First-principles data

β-Ga2O3, H_i–Fe_Ga pair, charge +1, spin 5/2, on the Ga site with 6 O at a mean 2.00 Å, about Cs symmetry, nucleus: O with 2 Ga at 1.84 to 1.96 Å and 1 Fe at 1.92 Å, 1.92 Å from the atom with the most spin, mean of 2 alike
functional: r2SCAN on HSE06 geometries
remark: in a test radical the isotropic part was over 25% off the all-electron value
isotropic ¹⁷O hyperfine coupling a: -16.1 MHz
axial ¹⁷O hyperfine coupling b (A∥ = a + 2b): -2.14 MHz

m-HfO2, La_Hf, charge 0, spin 1/2, about C1 symmetry, nucleus: O with 3 Hf at 2.05 to 2.14 Å, 4.93 Å from the atom with the most spin
functional: DD-PBE0 on HSE06 geometries
isotropic ¹⁷O hyperfine coupling a: -2.10 MHz
axial ¹⁷O hyperfine coupling b (A∥ = a + 2b): -2.69 MHz
quadrupole coupling eQVzz/h of ¹⁷O: 0.76 MHz
net spin on the atom (in its Voronoi cell): 0.015 electrons